Computed values

## rhombohedral GeTe, interstitial B
DD-RSH-CAM results
remark: this charge state isn't settled
distance from the B atom to its nearest neighbour, Ge (charge +3): 2.06 Å
distance from the B atom to its nearest neighbour, Te (charge 0): 2.12 Å
distance from the B atom to its nearest neighbour, Ge (charge -2): 2.10 Å
distance from the B atom to its nearest neighbour, Ge (charge -3): 2.08 Å

## Ge, interstitial B
hybrid DFT (HSE06) results
distance from the B atom to its nearest neighbour, Ge (charge -1): 2.00 Å